Computed values

compound & symmetry & functional & remark & magnetic moment [μ_B/atom] \\
\hline
hexagonal ErFe2Co3 & P6/mmm, No. 191 & r²SCAN & 4f moments left out & 1.61 \\